{"formula": "rhombohedral AsHf", "sg": "R3m", "case": "Hf-site Ta (Ta_Hf) (site 2 of 2), 1/14 substitution", "xc": "SOGGA", "substitutional energy [eV]": 1.53}
{"formula": "tetragonal B2FeMnSc", "sg": "I-4m2", "case": "B-site Cl (Cl_B), 25% Cl doping", "xc": "r²SCAN", "density of states within about 0.4 eV of the Fermi energy [states/eV per atom]": 0.391, "spin polarization ratio near the Fermi energy [%]": -9.20, "net spin magnetization integrated over the cell [μ_B]": 6.984, "largest on-site spin moment [μ_B]": 2.291}
{"formula": "rhombohedral GST124 (GeSb2Te4)", "sg": "R3m", "case": "Sb-site Ag (Ag_Sb) (site 2 of 2), 1/8 substitution", "xc": "r²SCAN+rVV10", "substitutional energy [eV]": 0.39}
{"formula": "rhombohedral PtS6Sn2", "sg": "R-3", "case": "ultrathin sheet, 2 layers thick", "xc": "GW (G0W0@PBE)", "calculated band gap [eV]": 3.10}
{"formula": "monoclinic Cd2Hg2S3Se", "sg": "Cm", "xc": "r²SCAN", "cell length a [angstrom]": 7.317, "b [angstrom]": 4.231, "unit-cell edge length c [angstrom]": 13.78, "density [g cm⁻³]": 6.236, "mean NN distance [angstrom]": 2.574, "S–neighbour distance averaged over the 4 closest atoms [angstrom]": 2.567}
{"formula": "B-Nb2O5", "sg": "C2/c", "case": "Ge substituting for Nb, 1 in 8", "xc": "optB86b-vdW", "net spin magnetization integrated over the cell [μ_B]": 1, "largest on-site spin moment [μ_B]": 0.563}
{"formula": "tetragonal AuPd2Y2", "sg": "P4/mbm", "case": "(100) surface plane, slab thickness = 3.7 Å", "xc": "PBEsol", "remark": "doubtful", "density of states within about 0.2 eV of the Fermi energy [states/eV per atom]": 1.061}
{"formula": "monoclinic Pt2SSe5Ta", "sg": "Cm", "case": "neutral missing Se atom (v_Se) (site 1 of 5), 36 atoms per supercell, pure elements as reference", "xc": "HSE06+D3(BJ)", "remark": "doubtful: it includes the strain energy of another functional's geometry", "energy of formation [eV]": 0.26}
{"formula": "tetragonal Ag3Ba2S2Se2", "sg": "I4/mmm", "case": "(100) surface plane, slab thickness = 7.1 Å", "xc": "PBEsol", "remark": "doubtful", "density of states within about 0.2 eV of the Fermi energy [states/eV per atom]": 0.281}
{"formula": "tetragonal Ag2BGaS4", "sg": "I-4", "xc": "r²SCAN+rVV10", "m_e* [mₑ]": 0.22}
{"formula": "CrAsTe", "sg": "Pca21", "case": "(100) surface, 12.6 Å film", "xc": "PET-OMat-S (machine-learned potential)", "specific surface energy [J m⁻²]": 0.59}
{"formula": "tetragonal Au3Ga4La2Zn", "sg": "P-4m2", "case": "neutral missing Ga atom (v_Ga) (site 3 of 3), 30-atom supercell", "xc": "r²SCAN", "density of states within about 0.4 eV of the Fermi energy [states/eV per atom]": 0.486}
{"formula": "orthorhombic NiSi2Zr", "sg": "Cmcm", "case": "Ni-site Co (Co_Ni), 1/8 substitution", "xc": "r²SCAN", "cell length a [angstrom]": 3.702, "b [angstrom]": 16.45, "unit-cell edge length c [angstrom]": 3.815, "mean dopant–neighbour distance over the 5 closest atoms [angstrom]": 2.227, "per-atom volume change ΔV/V_0 [%]": -0.066}
{"formula": "triclinic BaSiTe3", "sg": "P-1", "xc": "HSE06", "calculated minimum vertical band gap [eV]": 1.946}
{"formula": "orthorhombic Cu2FePt3", "sg": "Cmmm", "case": "(010) surface plane, slab thickness = 17.5 Å", "xc": "r²SCAN", "density of states within about 0.2 eV of the Fermi energy [states/eV per atom]": 0.428, "spin polarization ratio near the Fermi energy [%]": -30.26, "largest on-site spin moment [μ_B]": 3.596}
{"formula": "PtAuAg2", "sg": "R-3m", "xc": "BEEF-vdW", "remark": "doubtful", "density of states within about 0.4 eV of the Fermi energy [states/eV per atom]": 0.380}
{"formula": "orthorhombic lead palladium oxide (PbPdO2)", "sg": "Imma", "xc": "HSE06", "density of states within about 0.4 eV of the Fermi energy [states/eV per atom]": 0.003}
{"formula": "tetragonal CaPt5Y4", "sg": "P4/mmm", "case": "(101) surface plane, slab thickness = 13.5 Å", "xc": "HSE06", "density of states within about 0.2 eV of the Fermi energy [states/eV per atom]": 0.482}
{"formula": "cubic AlLiPdZr", "sg": "F-43m", "case": "Zr-site Ta (Ta_Zr), 1/8 substitution", "xc": "PET-OMat-S (machine-learned potential)", "substitutional energy [eV]": 1.36}
{"formula": "orthorhombic dicalcium cuprate (Ca2CuO3)", "sg": "Immm", "case": "Cu-site Al (Al_Cu), 1/5 substitution", "xc": "PBEsol", "substitutional energy [eV]": -3.43}
{"formula": "CsCl-type LiTl", "case": "(110) surface plane, slab thickness = 16.9 Å", "xc": "mBEEF", "work function [eV]": 3.68}
{"formula": "orthorhombic CuNi2Ti", "sg": "Pmmn", "case": "(001) surface plane, slab thickness = 13.1 Å", "xc": "HSE06", "calculated band gap [eV]": 0.00}
{"formula": "Mo2Nb2Zr", "case": "thin (001)-oriented layer, slab thickness of about 9 Å, indexed in the ordered cell, Mo atoms nearest the surface replaced with Ta", "xc": "PBEsol", "work function [eV]": 4.67}
{"formula": "GaBAs2", "sg": "I-42d", "case": "neutral As vacancy, 64-atom cell, from the pure elements", "xc": "SevenNet-l3i5 (machine-learned potential)", "energy of formation [eV]": 2.35}
{"formula": "tetragonal RuV2", "sg": "I4/mmm", "case": "neutral missing Ru atom (Va_Ru), 27-atom simulation cell, Ru-rich chemical potentials", "xc": "r²SCAN", "energy of formation [eV]": 3.34}
{"formula": "monoclinic AgAlO8Se2", "sg": "C2/m", "case": "Se-site S (S_Se), 1/8 substitution", "xc": "PET-OMat-S (machine-learned potential)", "substitutional energy [eV]": -3.07}
{"formula": "monoclinic GeNiP3", "sg": "Cc", "xc": "PET-OMat-S (machine-learned potential)", "Hill shear modulus [GPa]": 53.59, "polycrystalline Young's modulus (Hill) [GPa]": 135.8, "ν (Hill average)": 0.267, "v_L (polycrystal) [km s⁻¹]": 6.077, "speed of sound (shear waves, polycrystal) [km s⁻¹]": 3.424, "Debye temperature from elastic constants [K]": 447.3}
{"formula": "TiNi2Al", "sg": "Fm-3m", "case": "(110) surface, 6.2 Å film", "xc": "WC", "density of states within about 0.2 eV of the Fermi energy [states/eV per atom]": 0.628}
{"formula": "cubic Ba2NbO6Ta", "sg": "Fm-3m", "case": "Ta-site Fe (Fe_Ta), 1/4 substitution", "xc": "optB88-vdW", "spin polarization ratio near the Fermi energy [%]": -22.65, "largest on-site spin moment [μ_B]": 3.391}
{"formula": "rhombohedral Al4As4InSb", "sg": "R3m", "case": "neutral Cu interstitial defect (Cu_i), 40-atom supercell", "xc": "LDA", "remark": "doubtful", "net spin magnetization integrated over the cell [μ_B]": 0.032, "largest on-site spin moment [μ_B]": 0.004}
{"formula": "rhombohedral AsCTi2", "sg": "R-3m", "xc": "r²SCAN", "density of states within about 0.2 eV of the Fermi energy [states/eV per atom]": 0.586, "mean Fermi velocity ⟨v_F⟩ [10⁵ m/s]": 3.575}
{"formula": "InSiTe3", "sg": "P-31m", "case": "sheet, 2 layers", "xc": "HSE06+D3", "calculated band gap [eV]": 1.29}